DFT results

amorphous InGaZnO4 with a low mass density of 5.24 g cm⁻³, O atom (bonded to 2 In and 1 Zn; 2.53 Å from the defect) at interstitial H (charge -1; as H on metal; nearest metals Zn at 1.6 Å, Zn at 1.7 Å, Ga at 2.7 Å, Zn at 3.1 Å and In at 3.1 Å) by r²SCAN (remark: not checked against measurements; a learned potential made the glass; usually not the lowest form at this charge; without the cell's charged background, about 0.2 eV higher per unit of positive charge; with the core hole its sign may differ) → O 1s XPS binding energy shift (initial-state approximation) referenced to the mean of all O sites in the defect-free film -0.21 eV, O 1s BE shift (initial state only, same atom, defective minus pristine) -0.03 eV
amorphous oxide with a metal composition of In:Ga:Zn = 2:1:1, O atom (bonded to 2 In, 1 Ga and 1 Zn; 3.40 Å from the defect) at interstitial H (charge +1; as a hydroxyl; nearest metals In at 2.6 Å, In at 2.7 Å, In at 2.7 Å, Zn at 2.8 Å and Ga at 3.2 Å) by r²SCAN (remark: not checked against measurements; a learned potential made the glass; without the cell's charged background, about 0.2 eV higher per unit of positive charge; with the core hole its sign may differ) → O 1s XPS binding energy shift (initial-state approximation) referenced to the mean of all O sites in the defect-free film 0.05 eV, O 1s BE shift (initial state only, same atom, defective minus pristine) 0.09 eV
amorphous oxide with a metal composition of In:Ga:Zn = 4:1:1, O atom (bonded to 2 In and 1 Ga; 2.96 Å from the defect) at interstitial H (charge -1; as H on metal; nearest metals In at 1.8 Å, In at 2.1 Å, Zn at 2.2 Å, Zn at 2.8 Å and Ga at 3.0 Å) by r²SCAN (remark: not checked against measurements; a learned potential made the glass; the structure isn't a minimum in HSE06; usually not the lowest form at this charge; without the cell's charged background, about 0.2 eV higher per unit of positive charge; with the core hole its sign may differ) → O 1s XPS binding energy shift (initial-state approximation) referenced to the mean of all O sites in the defect-free film 0.33 eV, O 1s BE shift (initial state only, same atom, defective minus pristine) 0.07 eV
amorphous oxide with a metal composition of In:Ga:Zn = 3:1:2, O atom (bonded to 3 In and 1 Zn; 2.76 Å from the defect) at an O vacancy (charge 0; the missing O was bonded to 1 In and 3 Zn; nearest metals In at 1.7 Å, Zn at 2.0 Å, Zn at 2.3 Å, Zn at 2.5 Å and Zn at 3.4 Å) by r²SCAN (remark: not checked against measurements; a learned potential made the glass; it may ionize in a larger cell; with the core hole its sign may differ) → O 1s XPS binding energy shift (initial-state approximation) referenced to the mean of all O sites in the defect-free film -0.27 eV, O 1s BE shift (initial state only, same atom, defective minus pristine) 0.02 eV
amorphous oxide with a metal composition of In:Ga:Zn = 2:2:1, O atom (bonded to 2 In and 1 Ga; 3.21 Å from the defect) at interstitial H (charge -1; as H on metal; nearest metals In at 1.7 Å, In at 3.1 Å, In at 3.2 Å, Ga at 3.4 Å and Ga at 3.5 Å) by r²SCAN (remark: not checked against measurements; a learned potential made the glass; usually not the lowest form at this charge; includes a lasting rearrangement of the glass; without the cell's charged background, about 0.2 eV higher per unit of positive charge; with the core hole its sign may differ) → O 1s XPS binding energy shift (initial-state approximation) referenced to the mean of all O sites in the defect-free film -0.11 eV, O 1s BE shift (initial state only, same atom, defective minus pristine) 0.08 eV
amorphous Ga-Zn-O with Ga:Zn = 5:1, O atom (bonded to 3 Ga; 2.95 Å from the defect) at an O vacancy holding one H (charge -1; as H on metal; the missing O was bonded to 3 Ga; nearest metals Ga at 1.5 Å, Ga at 1.7 Å, Ga at 2.1 Å, Ga at 3.2 Å and Ga at 3.4 Å) by r²SCAN (remark: not checked against measurements; a learned potential made the glass; metals trap two of the electrons, and in HSE06 such forms are almost never as stable as charge +1; without the cell's charged background, about 0.2 eV higher per unit of positive charge; with the core hole its sign may differ) → O 1s XPS binding energy shift (initial-state approximation) referenced to the mean of all O sites in the defect-free film 0.18 eV, O 1s BE shift (initial state only, same atom, defective minus pristine) 0.32 eV
amorphous oxide with a metal composition of In:Ga:Zn = 10:1:1, O atom (bonded to 4 In; 3.70 Å from the defect) at an O vacancy holding two H (charge +2; as one H on metal and a hydroxyl; the missing O was bonded to 4 In; nearest metals In at 2.1 Å, In at 2.2 Å, In at 2.3 Å, In at 2.3 Å and In at 3.4 Å) by r²SCAN (remark: not checked against measurements; a learned potential made the glass; without the cell's charged background, about 0.2 eV higher per unit of positive charge; with the core hole its sign may differ) → O 1s XPS binding energy shift (initial-state approximation) referenced to the mean of all O sites in the defect-free film -0.09 eV, O 1s BE shift (initial state only, same atom, defective minus pristine) -0.06 eV
amorphous oxide with a metal composition of In:Ga:Zn = 1:2:1, O atom (bonded to 2 Ga and 1 Zn; to 3 Ga without the defect; 2.30 Å from the defect) at an O vacancy (charge +2; the missing O was bonded to 3 Ga; nearest metals Ga at 2.0 Å, Ga at 2.1 Å, Ga at 2.2 Å, Zn at 2.7 Å and Zn at 3.1 Å) by r²SCAN (remark: not checked against measurements; a learned potential made the glass; without the cell's charged background, about 0.2 eV higher per unit of positive charge; with the core hole its sign may differ) → O 1s XPS binding energy shift (initial-state approximation) referenced to the mean of all O sites in the defect-free film 0.09 eV, O 1s BE shift (initial state only, same atom, defective minus pristine) 0.12 eV
amorphous In-Ga oxide (In:Ga = 3:1), O atom (bonded to 2 In and 1 Ga; to 3 In and 1 Ga without the defect; 1.68 Å from the defect) at interstitial H (charge +1; as a hydroxyl; nearest metals In at 2.5 Å, In at 2.7 Å, In at 2.7 Å, In at 2.9 Å and In at 3.0 Å) by r²SCAN (remark: not checked against measurements; a learned potential made the glass; includes a lasting rearrangement of the glass; without the cell's charged background, about 0.2 eV higher per unit of positive charge; with the core hole its sign may differ) → O 1s XPS binding energy shift (initial-state approximation) referenced to the mean of all O sites in the defect-free film 0.27 eV, O 1s BE shift (initial state only, same atom, defective minus pristine) -0.25 eV
amorphous oxide with a metal composition of In:Ga:Zn = 5:1:6, O atom (bonded to 2 In and 2 Zn; 2.78 Å from the defect) at interstitial H (charge +1; as a hydroxyl; nearest metals Zn at 2.4 Å, Zn at 2.5 Å, In at 2.5 Å, Zn at 2.5 Å and Ga at 2.6 Å) by r²SCAN (remark: not checked against measurements; a learned potential made the glass; without the cell's charged background, about 0.2 eV higher per unit of positive charge; with the core hole its sign may differ) → O 1s XPS binding energy shift (initial-state approximation) referenced to the mean of all O sites in the defect-free film 0.33 eV, O 1s BE shift (initial state only, same atom, defective minus pristine) 0.08 eV